Simulation summary

Crystal, Space group, Case, Method, Remark, Result, experimental value
Al₁₀CuIr, Pmmm, 1 + 1 superlattice, r2SCAN, -, average distance from Cu to its 12 nearest neighbors 2.664 angstrom, -
CoRhW₂, P4/mmm, -, PBEsol, -, average DOS within approximately ±0.4 eV of the Fermi level 0.704 states/eV per atom, -
CoMnRu₄Sb₂, P4/mmm, 1 + 1 superlattice, PET-OMat-S (machine-learned potential), -, heat of formation 0.10 eV per atom, -
Ti2Co3Ir3, R-3m, 1 + 1 superlattice, PBEsol, -, average DOS within approximately ±0.4 eV of the Fermi level 1.113 states/eV per atom; Voigt–Reuss–Hill shear modulus 149.6 GPa; E_Hill 380.9 GPa; Voigt-Reuss-Hill Poisson ratio ν_VRH 0.273; polycrystalline longitudinal sound velocity 5.892 km/s; isotropic aggregate VS 3.290 km/s, -
BrCeSe, P4/nmm, -, PBEsol+U, -, net spin moment 0.33 μB/atom, -
Al₂K₂S₃Se, Cm, -, PBEsol, doubtful, CBM effective mass 0.40 m0, -
AlSnTa₃Zr, Aem2, 1 + 1 superlattice, LAK, doubtful: it includes the strain energy of another functional's geometry, heat of formation -0.04 eV per atom, -
BiEr₂Se, R3̄m, -, HISS, -, maximum local spin moment 3.029 μB, -
CrMg₂MoN₄, P6̄m2, 1 + 1 superlattice, r2SCAN, -, calculated density 5.733 g/cm³; nearest-neighbor distance averaged over all atoms 2.080 angstrom; a-axis length 2.856 angstrom; c-axis length 10.35 angstrom; average distance from Mo to its 6 nearest neighbors 2.100 angstrom; average distance from Cr to its 6 nearest neighbors 2.030 angstrom, -
FSSc, P4/nmm, -, HISS+SOC, -, directionally averaged hole effective mass (harmonic mean) 0.506 m0, -
Mo₃NbTa₂, R3̄m, -, HSE06, -, heat of formation -0.01 eV per atom, -
Ga₂SSeTe, Cc, -, r2SCAN, -, heat of formation -0.62 eV per atom, -
Fe₆IrRu, P6̄m2, 1 + 1 superlattice, r2SCAN, "doubtful: a missing or small moment may come from starting with too little spin, or none", heat of formation 0.47 eV per atom, -
Fe₂MoTa₄W, P4/mmm, 2 + 2 superlattice, PBEsol, "doubtful: differences from other cells or methods may come from unequal k-meshes, smearings or other settings", "maximum local spin moment 0.962 μB; magnetocrystalline anisotropy energy (MAE, easy axis positive) 0.217 meV atom⁻¹; magnetocrystalline anisotropy energy density (positive for an easy axis) 2.287 MJ/m³", -
Ir₅Ti₆W, Cmmm, -, PBEsol, -, heat of formation -0.76 eV per atom, -
Fe₃Hf₂MnZr₂, P4mm, 2 + 2 superlattice, BEEF-vdW, -, maximum local spin moment 0.001 μB, -
AlBaHSn, P3m1, -, PBEsol, -, CBM effective mass 0.40 m0, -
D03 Fe₃Ga, -, -, r2SCAN, doubtful: it includes the strain energy of another functional's geometry, heat of formation -0.05 eV per atom, -
La₂N₄VW, Pmma, 2 + 2 superlattice, PET-OMat-S (machine-learned potential), -, heat of formation -1.15 eV per atom, -
Ta8MnFeP2, P422, 1 + 1 superlattice, r2SCAN, -, average DOS within approximately ±0.4 eV of the Fermi level 0.716 states/eV per atom; spin polarisation near the Fermi level -3.88 %; maximum local spin moment 1.623 μB, -
Co₄CuNb, F4̄3m, -, OFR2, doubtful: it includes the strain energy of another functional's geometry, heat of formation -0.04 eV per atom, -
GeNb₆Sb, P4̄m2, 2 + 2 superlattice, LAK, doubtful: it includes the strain energy of another functional's geometry, heat of formation -0.29 eV per atom, -
Ag₂CuMgSc₄, C2/m, 2 + 2 superlattice, r2SCAN, -, heat of formation -0.20 eV per atom, -
BaBi₂CaH₂Zn₂, Pm, 2 + 2 superlattice, PBEsol+D3(BJ), doubtful: it includes the strain energy of another functional's geometry, heat of formation -0.52 eV per atom, -
Y2C3N6, C2/m, -, r2SCAN, -, heat of formation -1.01 eV per atom, -
N₂NbTa, Pmma, 3 + 3 superlattice, HSE06, -, average DOS within approximately ±0.4 eV of the Fermi level 0.134 states/eV per atom, -
Se₂Ti, Fd3̄m, -, HLE17, -, R(589 nm) 29.26 %; refractive index at 589 nm 2.644; optical constant k at λ = 589 nm 1.293; refractive index at 193 nm 0.955; optical constant k at λ = 193 nm 1.198, Se2Ti (P-3m1): refractive index = 5.92
BaPbTi2O6, P4mm, 2 + 2 superlattice, MS2, doubtful, strong-absorption edge at α = 10 × 10⁴ cm⁻¹ 2.954 eV; R(589 nm) 23.79 %; refractive index at 589 nm 2.905; optical constant k at λ = 589 nm 0.003; refractive index at 193 nm 2.273; optical constant k at λ = 193 nm 1.495, -
C₂Gd₂Ir₃Rh₃, R3̄m, 1 + 1 superlattice, PBEsol, -, average DOS within approximately ±0.4 eV of the Fermi level 0.441 states/eV per atom; spin polarisation near the Fermi level -2.71 %; maximum local spin moment 6.788 μB, -
BiMg₂SbSr₂, P4/nmm, 2 + 2 superlattice, SOGGA, -, heat of formation -0.69 eV per atom, -
HfO₆SnZn₂, R3, 2 + 2 superlattice, HSE06, -, calculated density 7.638 g/cm³; nearest-neighbor distance averaged over all atoms 2.010 angstrom; a-axis length 5.275 angstrom; c-axis length 28.37 angstrom; average distance from Sn to its 6 nearest neighbors 2.067 angstrom; average distance from Hf to its 6 nearest neighbors 2.079 angstrom, -
Ag₃Ti, Pmmn, -, LDA, doubtful: it includes the strain energy of another functional's geometry, heat of formation 0.04 eV per atom, -